Crystal  Space group  System  Functional  Remark  Result
β-Ga2O3  C2/m  vacancy of O, on the O site with 3 Ga neighbours at a mean 1.91 Å, net spin 0 μB at charge +2 and 1 μB at charge +1, in a metastable form at charge +2  r²SCAN + one-dimensional multiphonon theory with HSE06 coupling  one charge is never the lowest (negative U); one vibration describes it poorly; the host also self-traps holes; the repulsion is overstated; such values missed their lab check badly, and real capture can be far faster  σp(T = 300 K) for direct multiphonon capture of a hole at a defect of charge +1 1.3e-22 cm²
wurtzite gallium mononitride  P6_3mc, hexagonal  K_{Ga} center, overall spin moment 1 μB when the defect charge is -1, 0 μB when it is -2  DD-r²SCAN + one-dimensional multiphonon theory with HSE06 coupling  such values missed their lab check badly, and real capture can be far faster  direct nonradiative multiphonon electron capture cross section at room temperature, initial charge state -1 1.5e-21 cm²
hexagonal lanthanum sesquioxide  -  H_{i} center, overall spin moment 0 μB when the defect charge is +1, 1 μB when it is 0  HSE06 + one-dimensional multiphonon theory  one charge is never the lowest (negative U); from an extrapolated curve; near or past the s-wave limit, so it only shows fast capture; such values missed their lab check badly, and real capture can be far faster  direct nonradiative multiphonon electron capture cross section at room temperature, initial charge state +1 8.7e-14 cm²; direct nonradiative multiphonon electron capture cross section at T = 150 K, initial charge state +1 1.2e-13 cm²; direct nonradiative multiphonon electron capture cross section at T = 450 K, initial charge state +1 7.2e-14 cm²; electron capture coefficient Cn at room temperature by direct multiphonon capture, initial charge state +1 9.9e-07 cm³/s; Ea of the electron capture cross section around 300 K, defect initially in charge state +1 -0.01 eV
polar orthorhombic hafnium(IV) oxide  Pca2_1, orthorhombic  Ta_{Hf} center, overall spin moment 0 μB when the defect charge is +1, 1 μB when it is 0  DD-r²SCAN + one-dimensional multiphonon theory with HSE06 coupling  other routes probably dominate; near or past the s-wave limit, so it only shows fast capture; such values missed their lab check badly, and real capture can be far faster  direct nonradiative multiphonon electron capture cross section at room temperature, initial charge state +1 3.4e-16 cm²
4H-SiC  P63mc  B on Si's site next to a vacancy of C, on the hexagonal site of C and the quasi-cubic site of Si, net spin 0 μB at charge +1 and 1 μB at charge 0, in a metastable form at charge +1  DD-r²SCAN + one-dimensional multiphonon theory with HSE06 coupling  from an extrapolated curve; other routes probably dominate; such values missed their lab check badly, and real capture can be far faster  direct nonradiative multiphonon electron capture cross section at room temperature, initial charge state +1 1.3e-16 cm²
β-Si3N4  P63/m  interstitial H, net spin 1 μB at charge 0 and 0 μB at charge -1, in a metastable form at charge 0  HSE06 + one-dimensional multiphonon theory  one charge is never the lowest (negative U); such values missed their lab check badly, and real capture can be far faster  direct nonradiative multiphonon electron capture cross section at room temperature, initial charge state 0 4.1e-20 cm²; direct nonradiative multiphonon electron capture cross section at T = 150 K, initial charge state 0 2.4e-20 cm²; direct nonradiative multiphonon electron capture cross section at T = 450 K, initial charge state 0 1.2e-19 cm²; electron capture coefficient Cn at room temperature by direct multiphonon capture, initial charge state 0 5.7e-13 cm³/s; Ea of the electron capture cross section around 300 K, defect initially in charge state 0 0.05 eV
alpha-quartz silicon(IV) oxide  P3_221, trigonal  Cu_{i} center, M_tot = 1 μ_B at q = 0, M_tot = 0 μ_B at q = -1, metastable state at q = -1  r²SCAN + one-dimensional multiphonon theory with HSE06 coupling  one charge is never the lowest (negative U); such values missed their lab check badly, and real capture can be far faster  direct nonradiative multiphonon electron capture cross section at room temperature, initial charge state 0 8.4e-14 cm²
B4 zinc monoxide  -  V_{O} center, overall spin moment 0 μB when the defect charge is +2, 1 μB when it is +1  r²SCAN + one-dimensional multiphonon theory with HSE06 coupling  one charge is never the lowest (negative U); from an extrapolated curve; near or past the s-wave limit, so it only shows fast capture; such values missed their lab check badly, and real capture can be far faster  direct nonradiative multiphonon electron capture cross section at room temperature, initial charge state +2 2e-13 cm²